DFT results

low quartz (O2Si), S on the O site (S_O), charge +2, atom: S with 1 O at 1.78 Å and 2 Si at 2.27 to 2.35 Å, part of the defect
functional: r²SCAN
remark: metastable, as the same atoms form a lower defect
ground-state partial charge on sulfur from Bader analysis: -0.22 e

interstitial O in amorphous In-Ga-Zn-O with an In:Ga:Zn atomic ratio of 2:1:2, EF = E_CBM, μ_O = ½E(O2), peroxide site, bond lengths at q = 0: O(1)–Ga 2.05 Å, O(1)–In 2.24 Å, O(2)–Ga 1.91 Å, O(2)–In 2.21 Å
functional: HSE
remark: a learned potential made the glass; not checked against measurements, and a related check on crystals missed; one site in one model
defect formation energy, q = 0: 1.06 eV
defect formation energy, q = -2: -0.35 eV

surface reaction RhCl(PF3)2(ads) + B(ads) → Rh(PF3)2(ads) + BCl(ads) on Rh(111)
functional: optB88-vdW//rev-vdW-DF2
remark: the same calculation in rev-vdW-DF2 missed its lab check
Ea relative to separately adsorbed reactants: 0.38 eV

alpha-Ga2O3 in R-3c, As on O's site, charge -1, no free-carrier scattering, 1e20 defects/cm³, averaged over directions
functional: HSE06 (partly with r2SCAN force constants) + T-matrix and Boltzmann transport
remark: the same calculation in r2SCAN missed its lab check on dopants that give free carriers; the defect's scattering is probably a little low
lattice thermal conductivity at 300 K with a boundary scattering length of 20 nm: 4.66 W/m·K
lattice thermal conductivity at 300 K with a boundary scattering length of 100 nm: 6.32 W/m·K
lattice thermal conductivity at 300 K with a boundary scattering length of 1000 nm: 8.55 W/m·K

an O vacancy near the interface of amorphous Al2O3 on amorphous InGaZnO4, 2.0 Å into the amorphous Al2O3 from interface 1, total charge +1, reaction: H in the O vacancy → the vacancy + H on a nearby anion
functional: r²SCAN
remark: one path at one site in one model; the products have a lower arrangement; only H's modes are counted; not checked against measurements
ZPE correction to the forward barrier (H): -0.078 eV
zero-point energy contribution to the forward reaction barrier for deuterium: -0.055 eV
ZPE(transition state) − ZPE(final state) for hydrogen: -0.177 eV
zero-point vibrational energy correction to the reverse activation barrier, deuterium isotope: -0.125 eV
ΔZPE of reaction for H: 0.098 eV
zero-point energy contribution to ΔE of reaction, with deuterium: 0.069 eV

zinc-blende CSi, Ti diffusing interstitially, path: the lowest for long-range travel, charge +4
functional: r²SCAN
remark: not checked against measurements
migration barrier at a hydrostatic volumetric strain of -1.5%: 3.495 eV
migration barrier at a hydrostatic volumetric strain of +1.5%: 3.470 eV
lowest migration barrier over all orientations under -2% biaxial strain in the (001) plane: 3.473 eV
lowest migration barrier over all orientations under +2% biaxial strain in the (001) plane: 3.431 eV
lowest migration barrier over all orientations with uniaxial stress along [110] giving -1% strain: 3.403 eV
lowest migration barrier over all orientations with uniaxial stress along [110] giving +1% strain: 3.392 eV

an isolated pair of neutral Mg and Ru atoms, lowest electronic state found, classical scattering by the repulsive part of the potential, by centre-of-mass energy
functional: scalar-relativistic ωB97M-V
remark: not checked against measurements
MTCS at 100 eV: 3.52 Å²
MTCS at 300 eV: 2.09 Å²
MTCS at 1000 eV: 1.02 Å²
MTCS at 3000 eV: 0.487 Å²

HfO2 in Pca21, He migration by the interstitial mechanism, path: the lowest for long-range travel along one line, charge 0
functional: HSE
remark: not checked against measurements
activation barrier for hopping: 1.44 eV